First-principles data

Q: What does HSE06 hybrid DFT give for a gold-on-zinc substitution (site 3 of 5) in In1 Zn15 (P-6m2) (1 in every 45 substituted)?
A: The substitutional energy is -0.71 eV.

Q: What does GAM give for an yttrium-on-strontium substitution in Bi2 O6 Sr1 (P-31m) (1 in every 6 substituted) (remark: doubtful: it includes the strain energy of another functional's geometry)?
A: The substitutional energy is -1.39 eV.

Task: estimate the DFT (PBEsol) result for In substituting for Al in NiCu2Al (P4/mmm) (1 in 8).
Answer: substitutional energy 1.23 eV

Task: estimate the DFT (PBEsol) result for Ni substituting for Au in HfAuIn (P-6m2) (1 in 12) (remark: doubtful).
Answer: substitutional energy 0.35 eV

Q: What does r²SCAN+rVV10 give for a lead-on-silicon substitution in thortveitite-type Y2Si2O7 (1 in every 6 substituted)?
A: The substitutional energy is 8.17 eV.

Task: estimate the MACE-MPA-0 (machine-learned potential) result for a sulfur-on-oxygen substitution in Al2 O1 Zr3 (P4132) (1 in every 4 substituted).
Answer: substitutional energy 2.76 eV

Task: estimate the SOGGA result for a mercury-on-zinc substitution in Nb3 Zn1 (Pm-3n) (1 in every 8 substituted).
Answer: substitutional energy 0.10 eV

Task: estimate the DFT (PBEsol) result for a tin-on-gallium substitution in Ag2 Ca1 Ga2 (I4/mmm) (1 in every 18 substituted).
Answer: substitutional energy 0.02 eV

Q: What does vdW-DF2 give for a lead-on-silver substitution (site 1 of 2) in Ag3 P1 Se4 (I-42m) (1 in every 12 substituted)?
A: The substitutional energy is -0.20 eV.

Task: estimate the PET-OMAD-S (machine-learned potential) result for a tellurium-on-sulfur substitution (site 2 of 2) in As3 La8 P1 S4 (R-3m) (1 in every 8 substituted).
Answer: substitutional energy 1.59 eV

Task: estimate the DFT-LDA result for a cadmium-on-zinc substitution (site 3 of 3) in Al1 Zn7 (P-6m2) (1 in every 21 substituted) (remark: doubtful: it includes the strain energy of another functional's geometry).
Answer: substitutional energy 0.77 eV

Task: estimate the DFT (PBEsol) result for a tin-on-indium substitution in Ga1 In1 Pd2 (P4/mmm) (1 in every 8 substituted).
Answer: substitutional energy 0.16 eV

Task: estimate the DFT (PBEsol) result for Nb substituting for Ta in TaB (Cmcm) (1 in 14).
Answer: substitutional energy 0.03 eV

Q: What does PET-OMat-S (machine-learned potential) give for a palladium-on-nickel substitution in B2 Ni1 Ti2 (P4/mbm) (1 in every 8 substituted)?
A: The substitutional energy is 0.18 eV.

Task: estimate the PET-OMat-S (machine-learned potential) result for S substituting for Si in BaSi2 (P4332) (1 in 32).
Answer: substitutional energy -1.11 eV

Q: What does DFT (PBEsol) give for Ti substituting for Tl in Li2AgTlCl6 (R3) (1 in 4)?
A: The substitutional energy is -3.83 eV.

Task: estimate the AM05 result for a manganese-on-cadmium substitution (next to 3 S and 3 Se) in Cd4 Pb1 S3 Se2 (C2/m) (1 in every 12 substituted) (remark: doubtful: it includes the strain energy of another functional's geometry).
Answer: substitutional energy 0.54 eV

Task: estimate the r²SCAN+rVV10+SOC result for a lead-on-antimony substitution in In3 Sb1 Te6 (P21/m) (1 in every 4 substituted) (remark: doubtful: it includes the strain energy of another functional's geometry).
Answer: substitutional energy -0.51 eV

Q: What does HSE06 hybrid DFT give for a lutetium-on-lanthanum substitution in La2 O12 Y2 Zr3 (R-3) (1 in every 4 substituted)?
A: The substitutional energy is 0.11 eV.

Q: What does SCAN+rVV10 give for Cl substituting for O (site 3 of 3) in La2CrO6 (C2/c) (1 in 24) (remark: doubtful: it includes the strain energy of another functional's geometry)?
A: The substitutional energy is 1.65 eV.

Task: estimate the r2SCAN meta-GGA result for a titanium-on-niobium substitution in Mg1 Nb1 Pd6 (P4/mmm) (1 in every 4 substituted).
Answer: substitutional energy -0.59 eV

Task: estimate the DFT (PBEsol) result for a mercury-on-gold substitution (4-fold site) in Au3 Ba2 Pd1 Zn4 (P-4m2) (1 in every 12 substituted).
Answer: substitutional energy 0.52 eV

Task: estimate the r2SCAN meta-GGA result for an aluminum-on-mercury substitution (site 2 of 2) in Cd4 Hg2 Se5 Te1 (P3m1) (1 in every 6 substituted).
Answer: substitutional energy -1.10 eV

Q: What does DFT (PBEsol) give for a lithium-on-zinc substitution (next to 6 La and 3 Mg) in La1 Mg1 Zn1 (P31m) (1 in every 9 substituted)?
A: The substitutional energy is 0.87 eV.

Q: What does optPBE-vdW give for a selenium-on-magnesium substitution (6-fold site) in Mg2 O4 Si1 (Cmc21) (1 in every 20 substituted)?
A: The substitutional energy is 8.14 eV.

Task: estimate the HSE06 hybrid DFT result for In substituting for Sn in ZrSnS4 (Pmn21) (1 in 4) (remark: doubtful: it includes the strain energy of another functional's geometry).
Answer: substitutional energy 0.98 eV

Task: estimate the r2SCAN meta-GGA result for a thallium-on-aluminum substitution in Al2 Ge4 Sr3 (C2/m) (1 in every 6 substituted).
Answer: substitutional energy 0.99 eV

Task: estimate the DFT (PBEsol) result for Au substituting for Ag in Ag2SiTe3 (Cm) (1 in 12).
Answer: substitutional energy 0.20 eV

Task: estimate the r2SCAN meta-GGA result for In substituting for Nb (site 1 of 2) in NbRh (Pmma) (1 in 12).
Answer: substitutional energy 0.33 eV

Q: What does BEEF-vdW give for an iridium-on-cobalt substitution in Co1 Si1 (P21/c) (1 in every 16 substituted) (remark: doubtful: it includes the strain energy of another functional's geometry)?
A: The substitutional energy is 0.11 eV.

Q: What does r2SCAN meta-GGA give for a lutetium-on-silver substitution in tetragonal AgInSe2 (1 in every 8 substituted)?
A: The substitutional energy is -1.27 eV.

Task: estimate the DFT (PBEsol) result for a carbon-on-nitrogen substitution (next to 2 Ga and 4 Sc) in Ga1 In1 N4 Sc2 (Pmmm) (1 in every 16 substituted).
Answer: substitutional energy 3.91 eV